DFT results

compound & space group & method & average energy of a set of vacancies [eV] \\
\hline
YCuAl & P$\bar{6}$2m & r2SCAN & 1.56 \\
Fe$_3$ZnSb$_8$ & P2/m & r2SCAN & 1.01 \\